DFT results

| compound | case | method | remark | ²⁷Al isotropic hyperfine coupling constant [MHz] | axial part b of the aluminum-27 hyperfine interaction (A∥ = A<sub>iso</sub> + 2b) [MHz] |
|---|---|---|---|---|---|
| w-AlN | Mg-vacancy pair (Mg<sub>Al</sub>–V<sub>Al</sub>), charge 0, spin 1, about Cs symmetry, nucleus: Al with 4 N at 1.87 to 1.88 Å, 3.81 Å from the atom with the most spin, mean of 2 alike | r²SCAN on HSE06 geometries | the ground state is unsure; may be spin-contaminated; the isotropic part lacks core polarization | -14.6 | 0.54 |